First-principles data

Formula, Symmetry, Case, Theory, E_vac − E_VBM [eV]
Cs3ClBr2 (10-10), P-3m1, thickness t = 13.0 Å, HISS, 6.00
magnesium scandium tin oxide MgSc2SnO6, -, "thin (10-10)-oriented layer, thickness ≈ 9 Å, indices referred to the ordered cell, In substituted for the outermost Sc", PBEsol, 5.93
Y2CBr2, R-3m, "2D slab, 2L", HSEsol+SOC, 6.17
Pb2CdTe3, P-3m1, "(11-20) surface, 11.1 Å film", optB88-vdW, 4.90
Tl5F3Br2 (010), C2/m, thickness t = 6.4 Å, PBEsol, 5.34
zinc blende beryllium oxide (110), -, thickness t = 5.4 Å, LAK, 7.64
Ge2Si (10-10), P-3m1, "slab thickness 6.8 Å, H-passivated", PBEsol, 4.75
CuAsO2, P-1, "2D slab, 2L", rVV10, 4.69